Computed values

| crystal | space group | functional | free-carrier plasma frequency [eV] | √⟨v_F²⟩ [×10⁵ m/s] | figure of merit ρ_0λ [×10⁻¹⁶ Ω m²] | min. plasma freq. [eV] | ω_p,max [eV] | resistivity × MFP along the best axis [×10⁻¹⁶ Ω m²] | lab value |
|---|---|---|---|---|---|---|---|---|---|
| TaNi9Sn2 | P4/mmm | r2SCAN | 2.02 | 2.42 | 30.9 | 1.23 | 2.31 | 24.3 | - |
| La₂NiSb₂ | #194 | r2SCAN+rVV10 | 1.15 | 3.04 | 119 | 0.89 | 1.25 | 106 | - |
| La₄InSi₃ | #25 | r2SCAN | 2.59 | 3.62 | 28.5 | 1.43 | 3.86 | 13.8 | - |
| Y₂RhPt₃In₂ | #156 | r2SCAN | 4.05 | 5.57 | 17.9 | 3.53 | 4.29 | 16.4 | - |
| hcp Au | P63/mmc | r2SCAN | 9.11 | 14.2 | 8.46 | 8.99 | 9.17 | 8.22 | Au (Fm-3m): plasma energy 8.9 eV (Drude fit with constant interband permittivity) |
| MnFe₆Ge₆ | #71 | r2SCAN | 4.26 | 4.92 | 14.7 | 3.43 | 5.54 | 9.54 | - |
| Ti₂VIn | #123 | r2SCAN | 2.62 | 2.60 | 20.8 | 1.14 | 3.10 | 15.3 | - |
| YbPtGe2 | Immm | r2SCAN | 2.77 | 3.28 | 23.0 | 2.03 | 3.74 | 13.5 | - |
| Sr₂MnPt₄Ge₃ | #115 | r2SCAN | 3.21 | 4.36 | 22.6 | 1.34 | 3.81 | 16.4 | - |
| LaBi₂Sb₂ | #63 | r2SCAN+rVV10 | 3.62 | 6.49 | 26.6 | 1.46 | 4.70 | 16.8 | - |
| Zr₄FeCoAs₂ | #6 | r2SCAN | 2.34 | 2.69 | 26.1 | 1.53 | 3.10 | 16.1 | - |
| Y₃Ga₈ | #12 | r2SCAN | 3.49 | 6.33 | 27.3 | 2.96 | 3.81 | 23.7 | - |